the gas-phase dissociation Fe(OH)(Me-amd) → Fe(Me-amd) + OH (Me-amd: N,N'-dimethylacetamidinato) was studied in PBE0-D3(BJ)//ωB97X-D3(BJ) (remark: not checked against measurements; a ground state's spin is unsure), where its BDE at 0 K equals 4.59 eV.
An In atom (bonded to 5 O; 2.83 Å from the defect) at interstitial H (charge -1; as H on metal; nearest metals In at 1.8 Å, In at 2.0 Å, In at 2.8 Å, In at 3.2 Å and In at 3.3 Å) in In2O3 in the amorphous phase was studied in r²SCAN (remark: not checked against measurements; a learned potential made the glass; usually not the lowest form at this charge; without the cell's charged background, about 0.2 eV higher per unit of positive charge; with the core hole its sign may differ), where its initial-state In 1s core-level binding energy shift relative to the In average in the defect-free film equals 0.66 eV and its In 1s binding energy shift without final-state effects, relative to the same atom in the absence of the defect equals 0.24 eV.
Within r²SCAN+rVV10 with PBEsol's Born charges and ε∞, rutile TiO2 with 1 Ba for Ti and 2 interstitial H in 8 formula units (lowest arrangement found, stress-free, space group Cm, the ideal rutile cell's axes a ≤ b, single domain at 0 K and fixed strain) (remark: this method missed its lab check; the rutile cell is partly reconstructed; undoped rutile TiO2 comes out much too soft) is found to have an average static permittivity ⟨εs⟩ of 34.2, a static dielectric constant ε0 in the a direction of 33.4, a static εr along b of 36.8 and a static relative permittivity along the c axis of 32.6.
Within GGA-PBEsol, tetragonal BaNi2Ge2 (I4/mmm, tetragonal) (r2SCAN-optimized geometry) is found to have a ⟨vF⟩ of 5.46 ×10⁵ m/s.
monoclinic Ga2O3 (β phase, C2/m) with a substitutional Sb density of 6.3×10²⁰/cm³ (1.67% of the Ga lattice sites) (r2SCAN cell dimensions of the dopant-free crystal, periodic neutral dopants on 6-coordinate sites with O ligands, local point group m, spin-orbit effects excluded) was studied in TASK on r²SCAN geometries (remark: not checked against measurements), where its calculated undoped host band gap equals 4.060 eV.
Within DD-PBE0, the F_O defect in a-In-Ga-O (In/Ga = 2/1) (on a threefold O site with Ga (1.86, 1.94 Å) and In (2.26 Å) neighbors in the defect-free host, Fermi energy at the conduction band edge, with respect to ½F2 and ½O2) (remark: a learned potential made the glass; not checked against measurements; one site in one model; includes a lasting rearrangement of the glass) is found to have a formation energy in charge state -1 of 1.16 eV.
Within r²SCAN + a Boltzmann size-effect model, L12 NbZn3 (Pm-3m) ((111) top surface, current along [10-1], single crystal with fully diffuse surfaces) (remark: not checked against measurements; its bulk resistivity comes from a calculation that missed its lab check) is found to have a square-wire resistivity at 295 K and 5 nm linewidth of 33.5 μΩ cm, a square-wire resistivity at 295 K and 10 nm linewidth of 23.4 μΩ cm and a square-wire resistivity at 295 K and 20 nm linewidth of 17.7 μΩ cm.
Within ωB97M-V//ωB97X-D3(BJ), the gas-phase dissociative electron attachment e⁻ + WO2F → WOF + O⁻ (remark: not checked against measurements) is found to have a thermochemical threshold at 0 K of 5.56 eV.
Within HSE06-D3//r²SCAN+rVV10, HfCl4 adsorbed on fluorinated anatase TiO2(001), with 4.7 terminal F per nm² (coverage 0.78 × 10¹⁴ cm⁻², molecular state) (remark: not checked against measurements; the real surface's reconstruction is left out) is found to have an adsorbate binding energy Eb (more negative = stronger binding) of -2.18 eV.
orthorhombic NbVP (Pnma, orthorhombic) (r2SCAN cell and atomic positions, with c > a > b) was studied in r²SCAN + SOC + Boltzmann transport with a constant mean free path (remark: the same calculation in r2SCAN missed its lab check), where its apparent carrier conc. n_Hall at 295 K (from magnitude of avg. RH) equals 3.80 ×10²² cm⁻³ and its μH(295 K) per nm of mean free path equals 1.40 cm²/Vs.
Within DD-RSH-CAM, an interstitial Pd atom in ZnO (remark: a lower state may be missing; less sure for a partly filled d or f shell; a charge may not be stable; the host's gap may be too wide; this method missed its lab check) is found to have a transition level (+4/+3) above Ev of 0.28 eV and a transition level (+4/+3) below Ec of 3.66 eV.
Within HISS, a threefold-coordinated Si atom (Si_3≡Si•) near the interface of HfO2/SiO2 on Si(001) (0.4 Å into the Si from interface 1, the upper (001) face of Si against SiO2, total charge +1, reaction: Si-H → bare Si + H in a nearby bond) (remark: one path at one site in one model; the same calculation in HSE06 missed its lab check) is found to have an energy of the transition state relative to the neutral passivated site alone and a hole at the valence edge of Si of 2.36 eV.